Within r²SCAN-D4//ωB97X-D3(BJ), the gas-phase dissociative electron attachment e⁻ + AsH2(NHMe) → AsH2 + NHMe⁻ (remark: not checked against measurements) is found to have a thermochemical threshold E_th(0 K) of 2.03 eV.
Within ωB97M-V//ωB97X-D3(BJ), the gas-phase dissociative electron attachment e⁻ + RhMe(CO)2 → RhMe(CO)⁻ + CO (remark: not checked against measurements) is found to have a thermochemical threshold E_th(0 K) of -0.01 eV.
Within r²SCAN-D4//ωB97X-D3(BJ), the gas-phase dissociative electron attachment e⁻ + SiMe3(tBu) → SiMe2(tBu) + CH3⁻ (remark: not checked against measurements) is found to have a thermochemical threshold E_th(0 K) of 3.74 eV.
Within B2GP-PLYP-D3(BJ)//ωB97X-D3(BJ), the gas-phase ion-pair formation e⁻ + InMe2(NC4H8) → InMe(NC4H8)⁺ + CH3⁻ + e⁻ (ligand: pyrrolidino) (remark: not checked against measurements) is found to have a thermochemical threshold E_th(0 K) of 8.67 eV.
Within ωB97M-V//ωB97X-D3(BJ), the gas-phase dissociative ionization e⁻ + NEt3 → CH3CH2N(CH2)CH2CH3 + CH3⁺ + 2 e⁻ (parent molecule: triethylamine) is found to have a thermochemical threshold E_th(0 K) of 13.09 eV.
Within r²SCAN-D4//ωB97X-D3(BJ), the gas-phase electron-impact dissociative ionization CF₂I₂ + e⁻ → I⁺ + CF₂I + 2e⁻ is found to have a thermochemical threshold E_th(0 K) of 12.25 eV.
Te⁺ production in the gas phase through e⁻ + TeO → Te⁺ + O + 2e⁻ was studied in B2GP-PLYP-D3(BJ)//ωB97X-D3(BJ) (remark: not checked against measurements), where its thermochemical threshold E_th(0 K) equals 12.61 eV.
Within r²SCAN-D4//ωB97X-D3(BJ), the gas-phase electron-impact dissociative ionization WBr₄ + e⁻ → Br⁺ + WBr₃ + 2e⁻ (remark: not checked against measurements) is found to have a thermochemical threshold E_th(0 K) of 15.30 eV.